Computed values

| Formula | Space group | Method | Lowest zone-center optical phonon frequency (negative if imaginary) [1/cm] |
|---|---|---|---|
| MgHg2Zn2Te5 | Imm2 | r²SCAN | 15.32 |